DFT results

[r2SCAN+rVV10] M-type hexaferrite BaFe12O19 (remark: with HSE06's ε∞): highest phonon frequency as q → 0 including the nonanalytic term = 731 cm-1
[r2SCAN] Cu3Pt (space group Pm-3m, cubic): lattice parameter a = 3.682 angstrom [lab value: a = 3.68 Å (cP4)]